HfZnGa6 in P4/mmm, neutral Ga-on-Hf antisite, 32-atom cell, from the pure elements / SG4 (remark: doubtful: it includes the strain energy of another functional's geometry) / formation enthalpy 2.10 eV
tetragonal Ta3W2 in I4/mmm, neutral Va_Ta defect (8-fold site), 25 atoms per supercell / OFR2 / density of states within about 0.4 eV of the Fermi energy 0.978 states/eV per atom
orthorhombic HfO3Sr in Cmcm, Rb_Sr defect (4-fold site), substitution level 1/8 / r2SCAN+D3(BJ) (remark: doubtful: it includes the strain energy of another functional's geometry) / energy of substitution 5.11 eV
monoclinic F5NiY in C2/c / r2SCAN (remark: not the ground state; doubtful) / hole conductivity effective mass (directional harmonic mean) 8.089 mₑ
Au4InSn5 in C2/m, Ag substituting for Au (next to 2 In and 4 Sn), 1 in 20 / PET-OMat-S (machine-learned potential) / energy of substitution 0.56 eV
trigonal C2NbTa in P-3m1, O_C defect (next to 4 Nb and 1 Ta), 25% O substitution / PBEsol / density of states within about 0.4 eV of the Fermi energy 0.501 states/eV per atom
FeSi-type RuSi in P2_13, Se_Ru defect, substitution level 1/16 / HSE06 / calculated E_LUMO − E_HOMO 0.000 eV / net spin magnetisation per cell 2 μ_B / max. atomic spin moment ms 0.258 μ_B
cubic BiInSn in F-43m, (110) slab, 10.3 Å thick film / PBEsol / density of states within about 0.2 eV of the Fermi energy 0.520 states/eV per atom
hexagonal MoSe4W in P-6m2, neutral F_i defect, 24 atoms per supercell / LDA / calculated E_LUMO − E_HOMO 0.000 eV
orthorhombic Sc3Te4 in Pbam, neutral Va_Sc defect (site 2 of 2), supercell size: 28 atoms, chemical potential limit: Sc-rich / PET-OMAD-S (machine-learned potential) / formation enthalpy 2.49 eV
trigonal Fe4MoTa in P-3m1, (10-10) slab, 12.1 Å thick film / r2SCAN (remark: doubtful: it includes the strain energy of another functional's geometry) / surface formation energy 2.70 J/m²
monoclinic In2STe4 in C2/m / rev-vdW-DF2 / average electron effective mass 0.11 mₑ
Cs5CuSb2 in R-3m, (11-20) surface, 12.7 Å film / PBEsol / electron affinity 1.64 eV
monoclinic CdPb4STe4 in C2/m, neutral Va_Te defect (next to 3 Cd and 3 Pb), 30 atoms per supercell / revPBE0 (remark: doubtful) / calculated largest gap near EF 0.827 eV
orthorhombic Cu5GePt2 in Pbam, neutral Cu_Ge defect, 32 atoms per supercell / HISS / density of states within about 0.4 eV of the Fermi energy 0.212 states/eV per atom
tetragonal CaGe4In2Ir4 in I-42m, (001) slab, 13.1 Å thick film / r2SCAN / E_vac − EF 5.01 eV